Calculated properties

Crystal	System	Method	Remark	Wave number (harmonic) [cm^-1]
Q³ α-cristobalite SiO₂(101) surface (4.9 SiOH nm⁻²)	band of the O-H stretch of hydrogen-bonded OH bonded to Si (one mode per cell) at the reacting site before the step O-HfCl3* + MeOH → O-HfCl2(OMe)* + HCl (earlier: HfCl4 binds at O-H and loses Cl as HCl), 1.6 nm² surface cell	rev-vdW-DF2	such values missed their lab check in r2SCAN+rVV10	3487